Calculations on Zn(Ga) in InGaZnO₄ [P2/m] (Ga and Zn ordered in rows, charge +1, spin 1, about Cs symmetry, nucleus: Zn with 5 O at 1.93 to 2.18 Å, part of the defect, 2.07 Å from the atom with the most spin) with HSE06 hybrid DFT (remark: the isotropic part lacks core polarization) yield an a_iso(⁶⁷Zn) of -13.2 MHz and a Zn-67 anisotropic HFCC A_dip (A∥ = A_iso + 2A_dip) of 0.48 MHz.